DFT results

At the PBEsol on HSE06 geometries level, the W–O complex (W_Hf–O_i) in ordered Hf0.5Zr0.5O2 (Pc, monoclinic) (polar orthorhombic phase, Hf and Zr in alternate (001) planes, charge +1, spin 1/2, about C1 symmetry, nucleus: W with 7 O at 1.91 to 2.10 Å, part of the defect, 1.95 Å from the atom with the most spin) (remark: this charge is never the stable one) shows a N↑ − N↓ in the atom's Voronoi cell of -0.021 electrons.

At the PBEsol on HSE06 geometries level, the Ti–O complex (Ti_Hf–O_i) in hafnium dioxide (Pca21, orthorhombic) (charge -1, spin 1/2, about C1 symmetry, nucleus: Hf with 7 O at 2.06 to 2.23 Å, 2.06 Å from the atom with the most spin) (remark: this charge is never the stable one; the electron may be partly the host's own) shows a N↑ − N↓ in the atom's Voronoi cell of -0.006 electrons.

According to DD-PBE0 on HSE06 geometries, the P–O complex (P_C–O_i) in 4H-carborundum (4H polytype, charge 0, spin 1/2, on the quasi-cubic site of C, about C1 symmetry, nucleus: Si with 4 C at 1.88 to 1.90 Å, 2.69 Å from the atom with the most spin) (remark: this charge is never the stable one; probably depends on the cell's size; sensitive to the k-mesh) has a N↑ − N↓ in the atom's Voronoi cell of 0.045 electrons.

At the DD-PBE0 on HSE06 geometries level, the Ti–H complex (Ti_Hf–H_i) in hafnon (hafnium orthosilicate) (charge 0, spin 1/2, about C1 symmetry, nucleus: Ti with 8 O at 2.03 to 2.33 Å, part of the defect and with the most spin) shows a N↑ − N↓ in the atom's Voronoi cell of 0.917 electrons.